Simulation summary

## FeCrN2 in No. 122
DFT-r2SCAN results
mean imaginary dielectric constant ε₂ due to interband transitions at wavelengths of 800 to 2500 nm: 19

## LaMg4Al2 in No. 65
DFT-r2SCAN results
unscreened free-electron (Drude) plasma energy: 4.66 eV
lowest principal unscreened plasma frequency: 4.55 eV
energy of the lowest plasmon mode: 11.92 eV
plasmonic quality factor −ε_1/ε_2 at 633 nm: 0.54
α_s (opaque sample): 33 %
T_vis of a 10 nm film: 18 %

## Hf3Fe2In in P4/mmm
DFT-r2SCAN results
number of electrons in occupied 5d states per Hf atom: 3.1
Hf 5d-band center vs. E_F (occupied states): -2.26 eV
number of electrons in occupied 3d states per Fe atom: 6.9
Fe 3d-band center vs. E_F (occupied states): -1.77 eV
number of electrons in occupied 5s states per In atom: 1.1
In 5s-band center vs. E_F (occupied states): -6.44 eV

## RhPb2 in No. 140
DFT-r2SCAN results
enthalpy of formation: -0.11 eV atom⁻¹

## Bi2ZrS5 in No. 63
r2SCAN+rVV10 shifted to the HSE06 gap results
refractive index extrapolated to infinite wavelength: 3.06
ε_inf: 9.39
optical constant n at 589 nm: 3.78
birefringence in the long-wavelength limit: 0.258
Δn(589 nm): 0.768
direct absorption edge (α = 1 μm⁻¹): 2.19 eV

## La2CoZn16 in No. 160
DFT-r2SCAN results
number of electrons in occupied 5d states per La atom: 3.3
La 5d-band center vs. E_F (occupied states): -2.00 eV
number of electrons in occupied 4f states per La atom: 0.2
La 4f-band center vs. E_F (occupied states): -1.53 eV
number of electrons in occupied 3d states per Co atom: 7.9
Co 3d-band center vs. E_F (occupied states): -1.98 eV

## Ni3SnTe5 in No. 10
DFT-r2SCAN results
number of electrons in occupied 3d states per Ni atom: 8.9
Ni 3d-band center vs. E_F (occupied states): -2.36 eV
number of electrons in occupied 5s states per Sn atom: 1.7
Sn 5s-band center vs. E_F (occupied states): -7.13 eV
number of electrons in occupied 5p states per Sn atom: 2.4
Sn 5p-band center vs. E_F (occupied states): -3.31 eV

## C2H4N8O2Rb2 in P21/c
r2SCAN+rVV10 results
C44: 7.5 GPa
C55: 7.1 GPa
C66: 21.1 GPa
C15: 2.5 GPa
C25: 4.7 GPa
C35: 6.9 GPa

## tetragonal Ru2Ge3
GW (G0W0@r2SCAN) results
spectral weight of the quasiparticle peak at the VBM: 0.79
QP weight at the CBM: 0.74

## ordered Ba1.5Ca0.5Si in No. 72
r2SCAN shifted to the HSE06 gap results
refractive index at 589 nm for light polarized along a: 4.59
refractive index for 589 nm light polarised parallel to the b-axis: 4.44
real part of the refractive index for E ∥ c at 589 nm: 3.97

## BaNb2N4 in Cc
DFT-r2SCAN results
ratio of bulk modulus to shear modulus: 2.08
longitudinal wave speed c_L: 3.54 km/s
transverse sound velocity: 1.92 km/s
Debye velocity: 2.14 km/s
T_D: 238 K
κ_min: 0.57 W/(m K)

## half-Heusler MnNiAs
DFT-r2SCAN results
number of electrons in occupied 4p states per As atom: 4.0
As 4p-band center vs. E_F (occupied states): -4.29 eV

## LaIrSn2 in Cmcm
DFT-r2SCAN results
number of electrons in occupied 5d states per La atom: 2.1
La 5d-band center vs. E_F (occupied states): -2.28 eV
number of electrons in occupied 4f states per La atom: 0.2
La 4f-band center vs. E_F (occupied states): -1.57 eV
number of electrons in occupied 5d states per Ir atom: 8.2
Ir 5d-band center vs. E_F (occupied states): -2.58 eV

## C14H16N2O4 in No. 7
r2SCAN+rVV10 results
electron DOS mass m_de: 5.6 m₀
N_c at 300 K: 3.3e+20 cm^-3
ΔE to next CB: 0.00 eV
hole effective mass m_p*: 20 m₀
hole DOS effective mass: 12 m₀
300 K effective density of valence-band states N_V: 1.1e+21 cm^-3

## SrCu2GeSe4 in No. 31
r2SCAN + SOC results
spin-splitting energy ΔE (VB): 14 meV
conduction-electron spin splitting: 0.00 meV

## Cs2KAl3F12 in No. 166
DFT-r2SCAN results
formation energy relative to the convex hull: 0.0 meV atom⁻¹
atomisation energy per atom: 4.97 eV atom⁻¹
mass density: 3.77 g/cm3

## Ba2TeCl2 in No. 164
r2SCAN+rVV10 results
enthalpy of formation: -2.65 eV atom⁻¹

## Ca2IrPtSn4 in No. 38
DFT-r2SCAN results
Ca 3d contribution to N(E_F) in states per eV per Ca atom: 0.22
Ir 5d contribution to N(E_F) in states per eV per Ir atom: 0.44
Pt 5d contribution to N(E_F) in states per eV per Pt atom: 0.21
Sn 5s contribution to N(E_F) in states per eV per Sn atom: 0.085
Sn 5p contribution to N(E_F) in states per eV per Sn atom: 0.28

## monoclinic Pr2SiO4Te
DFT-r2SCAN results
remark: 4f levels left out
calculated direct band gap: 2.09 eV
calculated fundamental gap including spin–orbit effects: 1.96 eV
calculated smallest same-k valence-to-conduction gap with SOC: 1.96 eV

## calcium metaborate in No. 60
r2SCAN shifted to the HSE06 gap results
refractive index extrapolated to infinite wavelength: 1.63
ε_inf: 2.66
optical constant n at 589 nm: 1.64
birefringence in the long-wavelength limit: 0.104
Δn(589 nm): 0.108
V-number: 71

## KEuPSe4 in No. 62
r2SCAN+rVV10 results
magnetic moment: 1.00 μ_B/atom

## KTlSO4 in No. 11
DFT-r2SCAN results
hole effective mass along a direction 8° from [101]: 4.8 m₀
hole effective mass along a direction 12° from [10−1]: 7.0 m₀
m*_h,b: 8.6 m₀

## bandylite (Cu[B(OH)4]Cl)
DFT-HSE06 results
calculated direct band gap: 4.05 eV

## FrCeCdTe3 in No. 63
r2SCAN+rVV10 results
zz component of the Fr electric-field-gradient tensor in its principal axis system: 6.57 ×10²¹ V/m²
Fr quadrupolar asymmetry parameter η_Q: 0.19
zz component of the Cd electric-field-gradient tensor in its principal axis system: -5.74 ×10²¹ V/m²
Cd quadrupolar asymmetry parameter η_Q: 0.16

## Mn8Co in I4/mmm
DFT-r2SCAN results
volume per atom: 14.1 Å3/atom

## Na2USiO6 in No. 84
DFT-r2SCAN results
electron DOS mass m_de: 33 m₀
N_c at 300 K: 4.8e+21 cm^-3
ΔE to next CB: 0.00 eV
hole effective mass m_p*: 2.9 m₀
hole DOS effective mass: 7.1 m₀
300 K effective density of valence-band states N_V: 4.7e+20 cm^-3

## HfMn6Ga2Sn4 in No. 191
DFT-r2SCAN results
average atomic basin volume of hafnium from Bader analysis: 17.1 Å³
average atomic basin volume of manganese from Bader analysis: 13.7 Å³
average atomic basin volume of gallium from Bader analysis: 18.7 Å³
average atomic basin volume of tin from Bader analysis: 23.7 Å³

## ordered Hf0.5Zr0.5AsTe in No. 44
DFT-r2SCAN results
absolute value of the nuclear quadrupole coupling constant of zirconium: 19.8 MHz
highest NQR transition frequency for Zr: 5.34 MHz
zz component of the As electric-field-gradient tensor in its principal axis system: 21.7 ×10²¹ V/m²
As quadrupolar asymmetry parameter η_Q: 0.18
absolute value of the nuclear quadrupole coupling constant of arsenic: 163 MHz
highest NQR transition frequency for As: 82.2 MHz

## Sr2CoO4 in No. 64
r2SCAN+U results
absolute value of the nuclear quadrupole coupling constant of cobalt: 96.6 MHz
highest NQR transition frequency for Co: 20.4 MHz

## Ni3In2Sn in P6/mmm
DFT-r2SCAN results
Ni 3d contribution to N(E_F) in states per eV per Ni atom: 0.77
In 5s contribution to N(E_F) in states per eV per In atom: 0.031
In 5p contribution to N(E_F) in states per eV per In atom: 0.35
Sn 5s contribution to N(E_F) in states per eV per Sn atom: 0.041
Sn 5p contribution to N(E_F) in states per eV per Sn atom: 0.31

## FeNiPdPt in No. 119
DFT-r2SCAN results
ε_2 at 0.5 eV excluding the intraband (Drude) term: 68
ε_2 at 0.75 eV excluding the intraband (Drude) term: 29
ε_2 at 1 eV excluding the intraband (Drude) term: 23
ε_2 at 1.25 eV excluding the intraband (Drude) term: 33
ε_2 at 1.5 eV excluding the intraband (Drude) term: 39
ε_2 at 2 eV excluding the intraband (Drude) term: 33

## Sr4SCl6 in No. 137
r2SCAN+rVV10 results
average atomic basin volume of strontium from Bader analysis: 19.1 Å³
average atomic basin volume of sulfur from Bader analysis: 43.9 Å³
average atomic basin volume of chlorine from Bader analysis: 33.7 Å³